{"compound": "cubic Co2Ta", "space_group": "Fd-3m, No. 227", "method": "PBE", "density of states within about 0.2 eV of the Fermi level [states/eV per atom]": 1.390, "spin polarisation near the Fermi level [%]": -16.51, "largest spin moment on one atom [μB]": 0.306}
{"compound": "orthorhombic As2GaIn2N", "space_group": "Imm2, No. 44", "method": "PBEsol", "density of states within about 0.2 eV of the Fermi level [states/eV per atom]": 0.090}
{"compound": "rhombohedral CeTi", "space_group": "R-3m, No. 166", "method": "LDA", "density of states within about 0.2 eV of the Fermi level [states/eV per atom]": 2.609, "mean Fermi velocity [10⁵ m/s]": 2.357}
{"compound": "MoPAs", "space_group": "Cm", "system": "+2.4% uniaxial strain along [100]", "method": "r2SCAN", "density of states within about 0.2 eV of the Fermi level [states/eV per atom]": 0.280, "energy relative to the unstrained cell [meV/atom]": 8.501, "uniaxial stress, positive in tension [GPa]": 7.044}
{"compound": "Co4GeBi", "space_group": "P-6m2", "method": "PBE", "density of states within about 0.2 eV of the Fermi level [states/eV per atom]": 1.178, "spin polarisation near the Fermi level [%]": -30.78, "largest spin moment on one atom [μB]": 0.888}
{"compound": "Cu3Al", "space_group": "Pmmn", "system": "-0.5% biaxial strain in the (010) plane", "method": "LDA", "density of states within about 0.2 eV of the Fermi level [states/eV per atom]": 0.335}
{"compound": "B2 TiCu", "space_group": "Pm-3m", "method": "PBEsol", "density of states within about 0.2 eV of the Fermi level [states/eV per atom]": 1.855, "mean Fermi velocity [10⁵ m/s]": 2.021, "elastic constant C11 [GPa]": 141.7, "elastic constant C12 [GPa]": 145.6, "elastic constant C44 [GPa]": 54.42, "shear modulus (Hill average) [GPa]": 20.13}
{"compound": "hexagonal C3In3Sc", "space_group": "P-6m2, No. 187", "method": "r2SCAN", "density of states within about 0.2 eV of the Fermi level [states/eV per atom]": 0.648}
{"compound": "orthorhombic Si4TaTi2Zr", "space_group": "Pmmm, No. 47", "system": "2 GPa", "method": "PBEsol", "density of states within about 0.2 eV of the Fermi level [states/eV per atom]": 0.523}
{"compound": "cubic CGe7", "space_group": "P-43m, No. 215", "method": "LDA", "density of states within about 0.2 eV of the Fermi level [states/eV per atom]": 0.100}
{"compound": "Co2PdPtCu4", "space_group": "P4mm", "system": "on the lattice of Co2NiPtCu4", "method": "LDA (VWN)", "density of states within about 0.2 eV of the Fermi level [states/eV per atom]": 0.748, "spin polarisation near the Fermi level [%]": -50.40, "largest spin moment on one atom [μB]": 1.708}
{"compound": "tetragonal Fe3MnPt2", "space_group": "P4/mmm, No. 123", "method": "PBEsol", "remark": "doubtful", "density of states within about 0.2 eV of the Fermi level [states/eV per atom]": 0.830, "spin polarisation near the Fermi level [%]": 23.30}